Computed values

Al₆InSb₇ [R3], constrained to the InGa₆Sb₇ lattice by DFT (r2SCAN) => conduction-band effective mass 0.30 m_0
C₂₆H₈Br₂F₁₄N₂O₄ [P-1], under 2 GPa by r2SCAN+D3(BJ) (remark: doubtful: two programs disagree under rVV10) => conduction-band effective mass 2.17 m_0
CdI₆Mg₂ [C2/m] by r2SCAN+rVV10 => conduction-band effective mass 0.82 m_0
BaCa₂O₉Sc₄ [R-3m] by WC => conduction-band effective mass 0.61 m_0
Al5B2P2As5 [R3m], +2% biaxial strain in the (0001) plane by DFT (PBEsol) (remark: doubtful: the gap is so narrow that the bands may be inverted) => conduction-band effective mass 0.26 m_0
C₁₆H₆S₆ [C2/c], under 1.5 GPa by EV93 (remark: doubtful) => conduction-band effective mass 3.05 m_0
F₅K [I4₁/amd] by HLE17 => conduction-band effective mass 0.52 m_0
hexagonal diamond elemental silicon by DFT (PBEsol) => conduction-band effective mass 0.27 m_0; vs measured: Si (phase not stated): electron mass = 0.19 m_e (light electrons (smaller of two masses))
C₂N₂SeTe₂ [Pnma], under 1 GPa by r2SCAN+D4+SOC => conduction-band effective mass 0.58 m_0
InSnPS6 [R3] by DFT (PBEsol) => conduction-band effective mass 0.18 m_0
OPbSe₂Si [P2₁2₁2₁] by BLYP => conduction-band effective mass 0.65 m_0
AgIn₂PSe₂ [I-4m2] by TASK => conduction-band effective mass 0.11 m_0
SiH3Cl [Cmc21], at 1 GPa by rev-vdW-DF2 => conduction-band effective mass 0.68 m_0
Cd3Pb3S2Se4 [P3m1] by DFT (r2SCAN) => conduction-band effective mass 0.87 m_0
CsRb3P2Br10 [Pmm2], at 1.5 GPa by optB88-vdW (remark: doubtful) => conduction-band effective mass 0.57 m_0
cubic barium zirconium oxide [Pm-3m] by HISS => conduction-band effective mass 0.49 m_0
Ag2HgSiS4 [Pmn21] by DFT (r2SCAN) => conduction-band effective mass 0.20 m_0
ordered W₀.₇₅Mo₀.₂₅O₃ [I4mm] by vdW-DF3-opt1 (remark: doubtful) => conduction-band effective mass 0.24 m_0
Li4CuBr5 [R3m], -1% uniaxial strain along [11-20] by DFT (r2SCAN) => conduction-band effective mass 0.38 m_0
AsS₂ [C2/m] by optPBE-vdW => conduction-band effective mass 0.38 m_0
BrCl₃GaNa [Cm], Cm chemical order, 44% hetero-pairs by DFT (r2SCAN) => conduction-band effective mass 0.66 m_0
C₄H₁₆Cl₆N₂Pt [Immm] by r2SCAN+D3(BJ) (remark: doubtful) => conduction-band effective mass 1.71 m_0
C19H14F6N2 [P-1], at 1.5 GPa by r2SCAN+D3(BJ) (remark: doubtful: the cell isn't fully relaxed) => conduction-band effective mass 9.19 m_0
gallium orthoniobate [C2/m] by OFR2 => conduction-band effective mass 1.83 m_0
AsCdGeP [Pc] by DFT (PBEsol) (remark: doubtful: the gap is so narrow that the bands may be inverted) => conduction-band effective mass 0.03 m_0
F₂O₆P₂Ti [P-3] by mBEEF (remark: doubtful) => conduction-band effective mass 2.54 m_0
Cl₆GeSr [Fm-3m] by PBEsol+D3(BJ)-ATM => conduction-band effective mass 0.45 m_0
Ge₆Te₈Ti [R-3] by r2SCAN+rVV10 => conduction-band effective mass 0.68 m_0
Cd₂HgTe₅Zn₂ [I-4m2] by AM05 => conduction-band effective mass 0.05 m_0
BaIn₂O₆Sn [R-3] by hybrid DFT (HSE06) => conduction-band effective mass 0.35 m_0
ScHI2 [R3m], +4.5% shear strain between [1-100] and [0001] by HSE06+D3 (remark: doubtful) => conduction-band effective mass 1.00 m_0
AsInPbSe [R3m] by DFT (r2SCAN) => conduction-band effective mass 0.40 m_0